Simulation summary

At the r2SCAN+rVV10 level, an undercoordinated Si atom with three C neighbours near the interface of 4H-SiC/SiO₂ on the polar faces of the 4H-SiC (0.8 Å into the 4H-SiC from interface 1, the Si face, (0001), of 4H-SiC against SiO2, total charge 0, reaction: Si• + H2O → Si-OH + H) (remark: one path at one site in one model; the released atom ends up bonded, not free; not checked against measurements) shows an initial-state energy relative to the isolated neutral dangling bond and gas-phase H₂O of -0.68 eV, an E_TS − E(DB⁰) − E(H₂O, gas) of 0.49 eV and a final-state energy relative to the isolated neutral dangling bond and gas-phase H₂O of -2.15 eV.

According to r2SCAN, a Si dangling bond (backed by three N) near the interface of Si3N4 on the polar faces of Al0.25Ga0.75N (1.0 Å into the amorphous Si3N4 from interface 2, the N face, (000-1), of Al0.25Ga0.75N against Si3N4, total charge 0, reaction: Si• + H2O → Si-OH + H) (remark: one path at one site in one model; the released atom ends up bonded, not free; not checked against measurements) has an initial-state energy relative to the isolated neutral dangling bond and gas-phase H₂O of -0.23 eV, an E_TS − E(DB⁰) − E(H₂O, gas) of 0.87 eV and a final-state energy relative to the isolated neutral dangling bond and gas-phase H₂O of 0.07 eV.